Computed values

Task: estimate the AK13 result for rhombohedral ZnAlSbTe (R3m, no. 160) (+2% uniaxial strain along [1-100], other dimensions held).
Answer: average ε∞ 8.178 and orientationally averaged refractive index in the long-wavelength limit 2.860

Q: What does PBEsol give for Fr2NbSeI3Cl2 (Cm) (remark: doubtful)?
A: The average ε∞ is 5.080 and the orientationally averaged refractive index in the long-wavelength limit is 2.254.